First-principles data

At the PET-OMat-S (machine-learned potential) level, InFeRuV (F4̄3m, no. 216) (with the lattice vectors of TaRuFeIn) shows a shear modulus (Hill average) of 49.02 GPa, a Young's modulus (Hill average) of 131.0 GPa, an elastic constant C11 of 191.7 GPa, an elastic constant C12 of 104.2 GPa, an elastic constant C44 of 52.87 GPa and a Poisson's ratio (Hill average) of 0.336.